{"formula": "orthorhombic hafnium(IV) oxide", "sg": "Pca21", "case": "Ti_Hf, μ_tot(q = +1) = 1 μB, μ_tot(q = 0) = 0 μB", "xc": "r2SCAN meta-GGA", "remark": "the same atoms are lower as another defect; one charge would lose its carrier to a band; from an extrapolated curve; such values missed their lab check", "relaxation energy (charge +1, from the geometry of charge 0) [eV]": 0.91, "Huang Rhys factor (charge +1, from the geometry of charge 0)": 28}
{"formula": "β-Si3N4", "sg": "P63/m", "case": "B on Si's site next to interstitial H, net spin 0 μB at charge 0 and 1 μB at charge -1, in a metastable form at charge 0", "xc": "r2SCAN meta-GGA", "remark": "a lower electronic state was found; one charge is never the lowest (negative U); from an extrapolated curve; such values missed their lab check", "relaxation energy (charge -1, from the geometry of charge 0) [eV]": 2.28}
{"formula": "monoclinic indium gallium zinc oxide", "sg": "P2/m", "case": "Al_Ga–Vac_O pair, ordered cations, at the O site with nearest neighbours 1 Ga + 3 In (d_avg = 2.15 Å), spin moment 0 μB in the +2 charge state and 1 μB in the +1 charge state", "xc": "HSE06 hybrid DFT", "remark": "one charge is never the lowest (negative U); the pair isn't bound at some charges; such values missed their lab check", "relaxation energy (charge +2, from the geometry of charge +1) [eV]": 0.95, "Huang Rhys factor (charge +2, from the geometry of charge +1)": 35, "effective phonon energy (charge +2, along the +2/+1 configuration coordinate) [meV]": 22, "effective phonon energy (charge +1, along the +2/+1 configuration coordinate) [meV]": 19, "emission width at 0 K (hole capture at charge +1) [eV]": 0.45}
{"formula": "monoclinic gallium sesquioxide", "case": "Li_Ga, 6-coordinate Ga site, mean Ga–O bond length 2.00 Å, spin-only moments 1 μB (charge -1) and 0 μB (charge -2), charge -1 in a higher-lying local minimum", "xc": "HISS", "remark": "such values missed their lab check", "relaxation energy (charge -1, from the geometry of charge -2) [eV]": 1.25, "Huang Rhys factor (charge -1, from the geometry of charge -2)": 29, "effective phonon energy (charge -1, along the -1/-2 configuration coordinate) [meV]": 38, "relaxation energy (charge -2, from the geometry of charge -1) [eV]": 1.42, "Huang Rhys factor (charge -2, from the geometry of charge -1)": 29, "effective phonon energy (charge -2, along the -1/-2 configuration coordinate) [meV]": 44}
{"formula": "alpha-quartz silicon(IV) oxide", "case": "Ag_i, μ_tot(q = +2) = 1 μB, μ_tot(q = +1) = 0 μB", "xc": "HISS", "remark": "such values missed their lab check", "relaxation energy (charge +2, from the geometry of charge +1) [eV]": 1.25, "Huang Rhys factor (charge +2, from the geometry of charge +1)": 28, "effective phonon energy (charge +2, along the +2/+1 configuration coordinate) [meV]": 36, "relaxation energy (charge +1, from the geometry of charge +2) [eV]": 1.29, "Huang Rhys factor (charge +1, from the geometry of charge +2)": 33, "effective phonon energy (charge +1, along the +2/+1 configuration coordinate) [meV]": 32}
{"formula": "cubic boron monoarsenide", "sg": "F-43m", "case": "Vac_B, μ_tot(q = 0) = 3 μB, μ_tot(q = -1) = 2 μB", "xc": "HISS", "remark": "the spin is unsure; such values missed their lab check", "relaxation energy (charge 0, from the geometry of charge -1) [eV]": 0.16, "Huang Rhys factor (charge 0, from the geometry of charge -1)": 6.4, "effective phonon energy (charge 0, along the 0/-1 configuration coordinate) [meV]": 25, "relaxation energy (charge -1, from the geometry of charge 0) [eV]": 0.15, "Huang Rhys factor (charge -1, from the geometry of charge 0)": 5.9, "effective phonon energy (charge -1, along the 0/-1 configuration coordinate) [meV]": 25}
{"formula": "4H-SiC", "sg": "P63mc", "case": "interstitial Ta, net spin 0 μB at charge +1 and 1 μB at charge 0", "xc": "HSE06 hybrid DFT", "remark": "a lower electronic state was found; such values missed their lab check", "relaxation energy (charge +1, from the geometry of charge 0) [eV]": 0.54, "Huang Rhys factor (charge +1, from the geometry of charge 0)": 21, "effective phonon energy (charge +1, along the +1/0 configuration coordinate) [meV]": 23, "relaxation energy (charge 0, from the geometry of charge +1) [eV]": 0.47, "Huang Rhys factor (charge 0, from the geometry of charge +1)": 12, "effective phonon energy (charge 0, along the +1/0 configuration coordinate) [meV]": 34}
{"formula": "diamond cubic Si", "sg": "Fd-3m", "case": "Zn on Si's site next to interstitial Fe, net spin 4 μB at charge 0 and 3 μB at charge -1", "xc": "HSE06 hybrid DFT", "remark": "such values missed their lab check", "relaxation energy (charge 0, from the geometry of charge -1) [eV]": 0.08, "Huang Rhys factor (charge 0, from the geometry of charge -1)": 4.3, "effective phonon energy (charge 0, along the 0/-1 configuration coordinate) [meV]": 20, "relaxation energy (charge -1, from the geometry of charge 0) [eV]": 0.09, "Huang Rhys factor (charge -1, from the geometry of charge 0)": 4.4, "effective phonon energy (charge -1, along the 0/-1 configuration coordinate) [meV]": 21}
{"formula": "HfZrO4", "sg": "Pc", "case": "W on Hf's site, net spin 2 μB at charge -2 and 1 μB at charge -3", "xc": "HSE06 hybrid DFT", "remark": "one charge is never the lowest (negative U); from an extrapolated curve; such values missed their lab check", "relaxation energy (charge -3, from the geometry of charge -2) [eV]": 1.37, "Huang Rhys factor (charge -3, from the geometry of charge -2)": 67}
{"formula": "hexagonal gallium mononitride", "case": "N_Ga, μ_tot(q = +3) = 1 μB, μ_tot(q = +2) = 0 μB", "xc": "HSE06 hybrid DFT", "remark": "such values missed their lab check", "relaxation energy (charge +3, from the geometry of charge +2) [eV]": 0.67, "Huang Rhys factor (charge +3, from the geometry of charge +2)": 17, "effective phonon energy (charge +3, along the +3/+2 configuration coordinate) [meV]": 35, "relaxation energy (charge +2, from the geometry of charge +3) [eV]": 0.71, "Huang Rhys factor (charge +2, from the geometry of charge +3)": 17, "effective phonon energy (charge +2, along the +3/+2 configuration coordinate) [meV]": 36}
{"formula": "HfSiO4", "sg": "I41/amd", "case": "vacancy of Hf, net spin 1 μB at charge +1 and 0 μB at charge 0", "xc": "HSE06 hybrid DFT", "remark": "such values missed their lab check", "relaxation energy (charge +1, from the geometry of charge 0) [eV]": 1.10, "Huang Rhys factor (charge +1, from the geometry of charge 0)": 26, "effective phonon energy (charge +1, along the +1/0 configuration coordinate) [meV]": 34, "relaxation energy (charge 0, from the geometry of charge +1) [eV]": 1.51, "Huang Rhys factor (charge 0, from the geometry of charge +1)": 32, "effective phonon energy (charge 0, along the +1/0 configuration coordinate) [meV]": 42}
{"formula": "zinc-blende gallium monoarsenide", "case": "Vac_Ga, μ_tot(q = -1) = 2 μB, μ_tot(q = -2) = 1 μB", "xc": "HISS", "remark": "such values missed their lab check", "relaxation energy (charge -1, from the geometry of charge -2) [eV]": 0.21, "Huang Rhys factor (charge -1, from the geometry of charge -2)": 16, "effective phonon energy (charge -1, along the -1/-2 configuration coordinate) [meV]": 12, "relaxation energy (charge -2, from the geometry of charge -1) [eV]": 0.33, "Huang Rhys factor (charge -2, from the geometry of charge -1)": 23, "effective phonon energy (charge -2, along the -1/-2 configuration coordinate) [meV]": 14}
{"formula": "c-diindium trioxide", "case": "S_O, μ_tot(q = +6) = 0 μB, μ_tot(q = +5) = 1 μB", "xc": "HISS", "remark": "it has rearranged away from the named sites; the same atoms are lower as another defect; one charge is never the lowest (negative U); an unsure charge correction; such values missed their lab check", "relaxation energy (charge +6, from the geometry of charge +5) [eV]": 3.78}
{"formula": "alpha-aluminum(III) oxide", "case": "Cd_Al, μ_tot(q = 0) = 1 μB, μ_tot(q = -1) = 0 μB", "xc": "HISS", "remark": "such values missed their lab check", "relaxation energy (charge 0, from the geometry of charge -1) [eV]": 1.00, "Huang Rhys factor (charge 0, from the geometry of charge -1)": 15, "effective phonon energy (charge 0, along the 0/-1 configuration coordinate) [meV]": 52, "relaxation energy (charge -1, from the geometry of charge 0) [eV]": 1.37, "Huang Rhys factor (charge -1, from the geometry of charge 0)": 20, "effective phonon energy (charge -1, along the 0/-1 configuration coordinate) [meV]": 58}
{"formula": "B4 zinc monoxide", "case": "Mn_Zn, μ_tot(q = +1) = 4 μB, μ_tot(q = 0) = 5 μB", "xc": "HSE06 hybrid DFT", "remark": "such values missed their lab check", "relaxation energy (charge +1, from the geometry of charge 0) [eV]": 1.06, "Huang Rhys factor (charge +1, from the geometry of charge 0)": 22, "effective phonon energy (charge +1, along the +1/0 configuration coordinate) [meV]": 44, "relaxation energy (charge 0, from the geometry of charge +1) [eV]": 1.24, "Huang Rhys factor (charge 0, from the geometry of charge +1)": 28, "effective phonon energy (charge 0, along the +1/0 configuration coordinate) [meV]": 41}
{"formula": "wurtzite AlN", "sg": "P63mc", "case": "Si on N's site, net spin 2 μB at charge +1 and 1 μB at charge 0", "xc": "HISS", "remark": "such values missed their lab check", "relaxation energy (charge +1, from the geometry of charge 0) [eV]": 0.82, "Huang Rhys factor (charge +1, from the geometry of charge 0)": 17, "effective phonon energy (charge +1, along the +1/0 configuration coordinate) [meV]": 42, "relaxation energy (charge 0, from the geometry of charge +1) [eV]": 0.85, "Huang Rhys factor (charge 0, from the geometry of charge +1)": 15, "effective phonon energy (charge 0, along the +1/0 configuration coordinate) [meV]": 48}